Calculated properties

Formula; Case; Theory; Remark; ΔE_B(Ga 1s, initial state) with respect to the pristine-film Ga average [eV]; Initial-state Ga 1s core-level binding energy shift relative to the same atom in the defect-free structure [eV]
amorphous ternary oxide containing indium and gallium in a mole ratio of 1 to 5; "Ga atom (bonded to 4 O; 3.86 Å from the defect) at an O vacancy with one H 3.2 Å away (charge -1; as H on metal; the missing O was bonded to 3 Ga; the metals nearest to the vacant site are Ga at 1.6 Å, In at 1.8 Å, Ga at 2.1 Å, Ga at 3.1 Å and Ga at 3.4 Å)"; r²SCAN; "not checked against measurements; a learned potential made the glass; metals trap two of the electrons, and in HSE06 such forms are almost never as stable as charge +1; without the cell's charged background, about 0.2 eV higher per unit of positive charge; with the core hole its sign may differ"; 0.35; 0.10
amorphous ternary oxide containing gallium and zinc in a mole ratio of 1 to 1; "Ga atom (bonded to 4 O; 3.84 Å from the defect) at interstitial H (charge -1; as H on metal; nearest metals Zn at 1.6 Å, Zn at 2.2 Å, Zn at 2.4 Å, Zn at 2.8 Å and Ga at 2.8 Å)"; r²SCAN; "not checked against measurements; a learned potential made the glass; usually not the lowest form at this charge; includes a lasting rearrangement of the glass; without the cell's charged background, about 0.2 eV higher per unit of positive charge; with the core hole its sign may differ"; 0.17; -0.27